First-principles data

Task: estimate the DFT-PBEsol result for the neutral point defect Y_i in tetragonal YRhPt2 (space group P4/mmm) (32-atom cell, from the pure elements) (remark: doubtful: the cell, or its vacuum, may be too small for this result).
Answer: energy of formation 2.58 eV

Q: What does hybrid DFT (HSE06) give for the point defect Ba_Sr (10-fold site) in hexagonal Sr4OCl6 (strontium oxide chloride) (space group P63mc) (1 in 16)?
A: The ΔE_sub is -0.13 eV.

Q: What does hybrid DFT (HSE06) give for As substituting for S in Al2SSe2 (space group I41md) (1 in 6)?
A: The ΔE_sub is 2.31 eV.

Q: What does MACE-MPA-0 (machine-learned potential) give for hexagonal WRu5 (space group P-62m)?
A: The volume per atom is 14.4 Å³ per atom.

Q: What does DFT-PBEsol give for a (110)-oriented tetragonal CrNiN2 surface (space group I-42d) (9.1 Å film)?
A: The magnetization M is 0.03 μB per atom.

Task: estimate the DFT (LDA) result for Sn substituting for Nb in NbRh3 (space group Pm-3m) (25% Sn).
Answer: mean density of states in a window of roughly ±0.4 eV centred on EF 0.686 states/eV per atom

Task: estimate the MACE-MPA-0 (machine-learned potential) result for a (10-10)-oriented hexagonal ZrCu2Sn surface (space group P63/mmc) (11.1 Å film).
Answer: specific surface energy 1.51 J m-2

Q: What does PET-OMAD-S (machine-learned potential) give for triclinic ordered Mo1.5W0.5OsTe4 (space group P1)?
A: The transverse elastic wave velocity in the polycrystal is 1.536 km/s and the θD from the mean sound velocity is 175.5 K.

Task: estimate the DFT-PBEsol result for the point defect Fe_Pt in rhombohedral BaPtZnIn (space group R3m) (1 in 8).
Answer: mean density of states in a window of roughly ±0.4 eV centred on EF 0.617 states/eV per atom, spin polarisation in the vicinity of the Fermi level -11.99 %, total magnetic moment per cell 2.281 μ_B and highest spin magnetic moment among all atomic sites 2.399 μ_B

Q: What does DFT-PBEsol give for the neutral point defect Se_i in rhombohedral Pd3Se2 (space group R32) (45-atom cell, Pd-rich)?
A: The energy of formation is 2.41 eV.

Task: estimate the r²SCAN+rVV10 result for the neutral point defect V_Cd in monoclinic Rb2Cd2SSe2 (space group C2/m) (28-atom cell, from the pure elements) (remark: doubtful: it includes the strain energy of another functional's geometry).
Answer: energy of formation 3.57 eV

Task: estimate the MS-PBEl result for a (11-20)-oriented trigonal BaMgBiH surface (space group P3m1) (4.8 Å film).
Answer: electron affinity χ 2.40 eV

Task: estimate the N12 result for a (101)-oriented ε-dititanium nitride surface (7.7 Å film).
Answer: electron work function 2.65 eV

Task: estimate the DFT-PBEsol result for a (001)-oriented orthorhombic VPtB surface (space group Cmcm) (10.2 Å film).
Answer: mean density of states in a window of roughly ±0.2 eV centred on EF 0.826 states/eV per atom

Task: estimate the hybrid DFT (HSE06) result for monoclinic NaLi2LaBi2 (space group C2/m).
Answer: calculated largest spacing between adjacent energy levels near the Fermi level 0.467 eV and calculated E_LUMO − E_HOMO 0.467 eV

Q: What does DSH give for Te substituting for Cl in rock-salt AgCl (space group Fm-3m) (3.7% Te)?
A: The calculated largest spacing between adjacent energy levels near the Fermi level is 1.397 eV.
Measurements on undoped AgCl (Fm-3m) find a band gap of 3.25 eV.

Task: estimate the N12 result for monoclinic ZnCdHg4S2Se4 (space group Cm).
Answer: GH 17.20 GPa, VRH-averaged elastic modulus E 46.45 GPa, highest zone-center phonon frequency of the computed cell 285.1 cm⁻¹, formation energy referenced to the Cmc21 phases of CdHg2SSe2 and ZnHg2SSe2 2.472 meV per atom, Poisson's ratio νH in the Hill approximation 0.350 and longitudinal wave velocity of the polycrystalline aggregate 3.258 km/s

Q: What does DFT (LDA) give for a (10-10)-oriented rhombohedral YSc2Pd4In surface (space group R-3m) (4.0 Å film)?
A: The mean density of states in a window of roughly ±0.2 eV centred on EF is 0.701 states/eV per atom.

Q: What does SevenNet-0 (machine-learned potential) give for Zn2Sn2AsP2Sb (space group P1)?
A: The formation energy referenced to the C2 phases of Zn2Sn2As3Sb and Zn2Sn2P3Sb is -4.575 meV per atom.

Q: What does DFT-PBEsol give for Ga substituting for Zn (site 3 of 3) in Zn5S2Se3 (space group Cm) (1 in 15) (remark: doubtful: the moment doesn't fit the electron count, so bands are partly filled on this k-mesh)?
A: The total magnetic moment per cell is 0.555 μ_B and the highest spin magnetic moment among all atomic sites is 0.127 μ_B.

Task: estimate the DFT (r2SCAN) result for a (001)-oriented monoclinic La3InSn3 surface (space group C2/m) (14.7 Å film).
Answer: average distance from each atom to its closest neighbor 3.101 Å, separation of the film's two opposite outermost atomic planes 12.75 Å and minimum atomic pair distance r_min 2.906 Å

Task: estimate the r²SCAN+SOC result for a (100)-oriented tetragonal Mg2Au2Ag surface (space group P4/mbm) (11.2 Å film) (remark: doubtful: it includes the strain energy of another functional's geometry).
Answer: specific surface energy 1.20 J m-2

Task: estimate the OFR2 result for rhombohedral Bi3ScO6 (space group R-3) (remark: doubtful: it includes the strain energy of another functional's geometry).
Answer: heat of formation -1.81 eV/atom

Q: What does DFT-PBEsol give for Cs2IBr3 (space group Cm) (remark: doubtful)?
A: The hole conductivity effective mass (directional harmonic mean) is 0.934 m0.

Q: What does DFT-PBEsol give for the neutral point defect V_Si (site 2 of 2) in orthorhombic ordered Ti5Ge1.5Si1.5 (space group Amm2) (32-atom cell, from the pure elements)?
A: The energy of formation is 4.27 eV.

Task: estimate the r²SCAN0 result for the neutral point defect V_Mg in cubic Mg2ZrO4 (space group Fd-3m) (28-atom cell).
Answer: calculated largest spacing between adjacent energy levels near the Fermi level 4.130 eV, calculated E_LUMO − E_HOMO 1.827 eV, total magnetic moment per cell 2 μ_B and highest spin magnetic moment among all atomic sites 0.482 μ_B

Q: What does MACE-MPA-0 (machine-learned potential) give for monoclinic CoRu3Ag6Cu6 (space group Pm)?
A: The heat of formation is 0.29 eV/atom.

Task: estimate the DFT (r2SCAN) result for tetragonal V3Cr2Ru (space group P4/mmm).
Answer: heat of formation -0.16 eV/atom

Q: What does DFT-PBEsol give for a (100)-oriented orthorhombic Ca2MgNi2 surface (space group Immm) (8.3 Å film)?
A: The mean density of states in a window of roughly ±0.2 eV centred on EF is 0.617 states/eV per atom.

Task: estimate the DFT (r2SCAN) result for a (110)-oriented tetragonal La4YSe5 surface (space group I4/mmm) (6.0 Å film).
Answer: average distance from each atom to its closest neighbor 2.980 Å, separation of the film's two opposite outermost atomic planes 3.518 Å and minimum atomic pair distance r_min 2.847 Å

Q: What does rev-vdW-DF2 give for a neutral Pt-on-Ge antisite in Zr6PtGe2 (space group P31m) (27-atom cell)?
A: The mean density of states in a window of roughly ±0.4 eV centred on EF is 0.994 states/eV per atom.

Q: What does DFT-PBEsol give for the point defect Te_V in gurimite (barium orthovanadate) (25% Te) (remark: doubtful: the cells may differ in a second way, such as a distortion that only some of them made, so their differences needn't come from the stated change)?
A: The calculated largest spacing between adjacent energy levels near the Fermi level is 1.425 eV and the calculated E_LUMO − E_HOMO is 0.000 eV.
Experimentally, undoped Ba3V2O8 (rhombohedral, R-3m) has an optical gap of 4.0 eV (fundamental absorption boundary, optical absorption).